Within r²SCAN+rVV10, ZnMg5Cl12 (space group C2/m, monoclinic) is found to have a formation enthalpy of -2.09 eV/atom.

Al3PtPd2 (space group P4/mmm, tetragonal) was studied in DFT-r2SCAN, where its V/N equals 14.3 Å3/atom.

PuHg2F4 (space group C2/m, monoclinic) was studied in r²SCAN+U, where its mean Hg Bader volume equals 33.0 Å³, its mean Pu Bader volume equals 18.3 Å³ and its mean F Bader volume equals 18.1 Å³.

CuLuO2 (space group R-3m, rhombohedral) was studied in DFT-r2SCAN, where its elastic modulus c11 equals 203 GPa, its elastic modulus c12 equals 68.7 GPa, its elastic modulus c13 equals 101 GPa, its elastic modulus c33 equals 324 GPa, its elastic modulus c44 equals 16.1 GPa and its elastic modulus c14 equals -2.0 GPa.